Q: What does transition-state theory on HSE06-D3(BJ)//r²SCAN+rVV10 give for bis(ethylcyclopentadienyl)ruthenium adsorbed on a full inhibitor layer of dichlorodimethylsilane (bound by SiMe2Cl2 + H* → SiC2H6Cl* + HCl; 2.6 per nm²) on amorphous Si3N4 film surface with NH2 and NH site densities of 4.3 and 4.3 nm⁻², respectively (cell footprint 1.16 nm², gas pressure set to 10 Pa) (remark: not checked against measurements; one patch of a glass that a learned potential made; the slab has a lower form; with estimated vibrations)?
A: The log10 of the equilibrium fractional coverage by the intact molecule, ignoring reactions (250 °C) is -6.6.

Task: estimate the transition-state theory on optB88-vdW//r²SCAN+rVV10 result for HfCl4 adsorbed on a full inhibitor layer of 2,2,6,6-tetramethyl-3,5-heptanedione (enol) (bound by Hthd → C11H19O2* + ½ H2; 1.3 per nm²), less one molecule per cell, on clean (110) surface of tungsten (cell footprint 1.48 nm², gas pressure set to 10 Pa) (remark: not checked against measurements; with estimated vibrations).
Answer: log10 of the equilibrium fractional coverage by the intact molecule, ignoring reactions (250 °C) 0.0

Q: What does transition-state theory on r²SCAN+rVV10 give for MoF6 adsorbed on a full inhibitor layer of (dimethylamino)trimethylsilane (bound by SiMe3(NMe2) + H* → SiC3H9* + C2H7N; 2.8 per nm²) on amorphous SiO2 with 4.1 OH/nm² (cell footprint 1.45 nm², gas pressure set to 10 Pa) (remark: not checked against measurements; one patch of a glass that a learned potential made; the slab has a lower form; with estimated vibrations)?
A: The log10 of the equilibrium fractional coverage by the intact molecule, ignoring reactions (400 °C) is -9.6.

Q: What does transition-state theory on r²SCAN+rVV10 give for HfCl4 adsorbed on a full inhibitor layer of hexanethiol (bound by HexSH → C6H13S* + ½ H2; 5.7 per nm²), less one molecule per cell, on clean (0001) surface of ruthenium (cell footprint 1.57 nm², gas pressure set to 10 Pa) (remark: not checked against measurements; with estimated vibrations)?
A: The log10 of the equilibrium fractional coverage by the intact molecule, ignoring reactions (250 °C) is -8.4.